Crystal, Space group, Theory, Result
Zr5Mn4Fe, P4/mmm, r²SCAN, volume 18.6 Å3/atom
Os1 Ru1 Si1 Ti1, "F-43m, #216", r²SCAN, N(EF) including spin-orbit coupling 0.003 per eV per atom; E_coh with spin-orbit coupling 6.62 eV/atom